{"formula": "Ti substituting for Al at the coincidence interface of Al3Sc(111) with Ru(0001)", "case": "one solute atom per 0.87 nm², matched at 3:13 surface cells, rotated by 16.1°, Ru strained by 2.7% and 2.7%", "xc": "RPBE", "remark": "not checked against measurements; an idealized interface, with no sites tried inside the Ru", "segregation energy from a substitutional site in bulk Al3Sc (negative if bound) (most stable site) [eV]": -0.44}
{"formula": "Al replacing Sc at the coincidence-site interface joining the (111) face of Al3Sc to the N-terminated (000-1) face of wurtzite AlN", "case": "antisite defect on the most open Sc site, 1.16 nm² of interface per antisite atom, 4:13 commensurate surface cells, in-plane rotation 13.9°, AlN strained 3.2% and 3.2%", "xc": "r2SCAN meta-GGA", "remark": "not checked against measurements; an idealized interface, with no sites tried inside the AlN", "segregation energy from a substitutional site in bulk Al3Sc (negative if bound) [eV]": -0.61}
{"formula": "Al3Sc(111)/O-terminated α-quartz SiO2(0001) coincidence interface with Ni substituted on Sc sites", "case": "solute on an Sc site 3.0 Å from the interface, one per 0.87 nm², 3:4 cell match, 30° rotation, SiO2 strain 1.7% and 1.7%", "xc": "r2SCAN meta-GGA", "remark": "not checked against measurements; an idealized interface, with no sites tried inside the SiO2; the partner has distorted; a lower structure may exist", "segregation energy from a substitutional site in bulk Al3Sc (negative if bound) [eV]": -0.82}
{"formula": "Mn substituting for Al at the coincidence interface of Al3Sc(111) with Ta-terminated WC-type TaN(0001)", "case": "one solute atom per 0.87 nm², with TaN strained -1.6% and -1.6% to fit a 1:4 surface-cell match at 0° rotation", "xc": "DFT (PBEsol)", "remark": "not checked against measurements; an idealized interface, with no sites tried inside the TaN", "segregation energy from a substitutional site in bulk Al3Sc (negative if bound) (most stable site) [eV]": 0.39}